orthorhombic Sc2PdSi3 [Fmmm] / r2SCAN meta-GGA / 3d orbital population per Sc atom (occupied states): 1.9 / occupied Sc 3d band centre relative to EF: -2.22 eV / 4d orbital population per Pd atom (occupied states): 9.3 / occupied Pd 4d band centre relative to EF: -4.32 eV / 3p orbital population per Si atom (occupied states): 3.1 / occupied Si 3p band centre relative to EF: -3.89 eV
tetragonal CaMgRh2Ge2 [P4mm] / r2SCAN meta-GGA / 4d orbital population per Rh atom (occupied states): 8.5 / occupied Rh 4d band centre relative to EF: -3.15 eV / 4s orbital population per Ge atom (occupied states): 1.6 / occupied Ge 4s band centre relative to EF: -9.23 eV / 4p orbital population per Ge atom (occupied states): 3.3 / occupied Ge 4p band centre relative to EF: -3.45 eV
monoclinic SnGeO3 [P2_1/c] / r²SCAN+rVV10 / 4p orbital population per Ge atom (occupied states): 1.0 / germanium 4p band centre (filled states only, valence band top at zero): -5.72 eV / 2p orbital population per O atom (occupied states): 5.0 / oxygen 2p band centre (filled states only, valence band top at zero): -4.14 eV
rhombohedral LaNiPt2 [R-3m] / r2SCAN meta-GGA / 5d orbital population per Pt atom (occupied states): 8.9 / occupied Pt 5d band centre relative to EF: -3.68 eV
trigonal Ta3TeBr4Cl3 [P3m1] / r²SCAN+rVV10 / 5d orbital population per Ta atom (occupied states): 3.7 / tantalum 5d band centre (filled states only, valence band top at zero): -2.63 eV / 5s orbital population per Te atom (occupied states): 1.8 / tellurium 5s band centre (filled states only, valence band top at zero): -10.84 eV / 5p orbital population per Te atom (occupied states): 4.1 / tellurium 5p band centre (filled states only, valence band top at zero): -2.40 eV
orthorhombic La2Ta3O8S2 [Pnnm] / r2SCAN meta-GGA / 2p orbital population per O atom (occupied states): 4.8 / oxygen 2p band centre (filled states only, valence band top at zero): -5.30 eV / 3p orbital population per S atom (occupied states): 4.6 / sulfur 3p band centre (filled states only, valence band top at zero): -3.13 eV
CrZr2Se4 [C2/m] / r2SCAN meta-GGA / 3d orbital population per Cr atom (occupied states): 4.9 / occupied Cr 3d band centre relative to EF: -2.20 eV / 4d orbital population per Zr atom (occupied states): 2.9 / 4p orbital population per Se atom (occupied states): 4.6 / occupied Se 4p band centre relative to EF: -4.19 eV
triclinic C16H16FN3O4 [P-1] / r²SCAN+rVV10 / 2p orbital population per C atom (occupied states): 2.6 / carbon 2p band centre (filled states only, valence band top at zero): -5.47 eV / 1s orbital population per H atom (occupied states): 0.6 / hydrogen 1s band centre (filled states only, valence band top at zero): -5.96 eV / 2p orbital population per O atom (occupied states): 4.4 / oxygen 2p band centre (filled states only, valence band top at zero): -4.71 eV
Cu2As2O7 [C2/m] / r²SCAN+U / 3d orbital population per Cu atom (occupied states): 9.2 / copper 3d band centre (filled states only, valence band top at zero): -2.90 eV / 4s orbital population per As atom (occupied states): 0.5 / arsenic 4s band centre (filled states only, valence band top at zero): -9.04 eV / 4p orbital population per As atom (occupied states): 1.2 / arsenic 4p band centre (filled states only, valence band top at zero): -5.09 eV
trigonal Cr2Te3 (chromium(III) telluride) [P-31c] / r2SCAN meta-GGA / 3d orbital population per Cr atom (occupied states): 4.9 / occupied Cr 3d band centre relative to EF: -2.23 eV / 5s orbital population per Te atom (occupied states): 1.8 / occupied Te 5s band centre relative to EF: -11.28 eV / 5p orbital population per Te atom (occupied states): 4.4 / occupied Te 5p band centre relative to EF: -2.90 eV
trigonal TiNb3In2C2 [P3m1] / r2SCAN meta-GGA / 5p orbital population per In atom (occupied states): 2.2 / occupied In 5p band centre relative to EF: -3.26 eV / 2p orbital population per C atom (occupied states): 3.2 / occupied C 2p band centre relative to EF: -4.45 eV
orthorhombic Rh5Ga2Si [Pbam] / r2SCAN meta-GGA / 4d orbital population per Rh atom (occupied states): 8.3 / occupied Rh 4d band centre relative to EF: -2.76 eV / 4s orbital population per Ga atom (occupied states): 1.1 / occupied Ga 4s band centre relative to EF: -7.49 eV / 4p orbital population per Ga atom (occupied states): 2.0 / occupied Ga 4p band centre relative to EF: -4.14 eV
AgZn3Ga4 [C2/m] / r2SCAN meta-GGA / 4p orbital population per Ga atom (occupied states): 2.3 / occupied Ga 4p band centre relative to EF: -4.15 eV
rhombohedral Rb4CeSc3Te8 [R-3m] / r²SCAN+rVV10 / 4p orbital population per Rb atom (occupied states): 6.0 / rubidium 4p band centre (filled states only, valence band top at zero): -12.13 eV / 5d orbital population per Ce atom (occupied states): 1.9 / 4f orbital population per Ce atom (occupied states): 1.2 / cerium 4f band centre (filled states only, valence band top at zero): -0.17 eV / 3d orbital population per Sc atom (occupied states): 1.6
tetragonal La2CuCdAs2O2 [P-4m2] / r2SCAN meta-GGA / 5d orbital population per La atom (occupied states): 1.4 / occupied La 5d band centre relative to EF: -3.69 eV / 4f orbital population per La atom (occupied states): 0.2 / occupied La 4f band centre relative to EF: -2.75 eV / 3d orbital population per Cu atom (occupied states): 9.8 / occupied Cu 3d band centre relative to EF: -2.43 eV
orthorhombic CaLaON [Pbcm] / r2SCAN meta-GGA / 5d orbital population per La atom (occupied states): 1.6 / lanthanum 5d band centre (filled states only, valence band top at zero): -2.14 eV / 4f orbital population per La atom (occupied states): 0.2 / lanthanum 4f band centre (filled states only, valence band top at zero): -1.57 eV / 2p orbital population per O atom (occupied states): 5.2 / oxygen 2p band centre (filled states only, valence band top at zero): -3.30 eV
hexagonal Zr4AlPN2 [P-6m2] / r2SCAN meta-GGA / 2p orbital population per N atom (occupied states): 4.0 / occupied N 2p band centre relative to EF: -5.32 eV
cubic Sr3LaMn4O12 [Im-3m] / r²SCAN+U / 2p orbital population per O atom (occupied states): 5.1 / occupied O 2p band centre relative to EF: -3.17 eV
tetragonal BaAuGa2Ge [P4mm] / r2SCAN meta-GGA / 5p orbital population per Ba atom (occupied states): 5.9 / occupied Ba 5p band centre relative to EF: -13.41 eV / 5d orbital population per Au atom (occupied states): 9.6 / occupied Au 5d band centre relative to EF: -5.01 eV / 4s orbital population per Ga atom (occupied states): 1.3 / occupied Ga 4s band centre relative to EF: -5.98 eV
Ca2Au4AlSi3 [P-4m2] / r2SCAN meta-GGA / 5d orbital population per Au atom (occupied states): 9.6 / occupied Au 5d band centre relative to EF: -5.70 eV / 3p orbital population per Al atom (occupied states): 2.5 / occupied Al 3p band centre relative to EF: -3.81 eV / 3p orbital population per Si atom (occupied states): 3.3 / occupied Si 3p band centre relative to EF: -3.58 eV
monoclinic Mn5Si [C2/m] / r2SCAN meta-GGA / 3d orbital population per Mn atom (occupied states): 5.8 / occupied Mn 3d band centre relative to EF: -2.79 eV / 3p orbital population per Si atom (occupied states): 3.4 / occupied Si 3p band centre relative to EF: -4.30 eV
In4Bi [Cmce] / r²SCAN+rVV10 / 6p orbital population per Bi atom (occupied states): 3.1 / occupied Bi 6p band centre relative to EF: -2.84 eV
monoclinic CaIn6Ga2 [C2/m] / r2SCAN meta-GGA / 4p orbital population per Ga atom (occupied states): 2.2 / occupied Ga 4p band centre relative to EF: -2.99 eV
Sc8P3NSe4 [R-3m] / r2SCAN meta-GGA / 4p orbital population per Se atom (occupied states): 4.8 / occupied Se 4p band centre relative to EF: -4.48 eV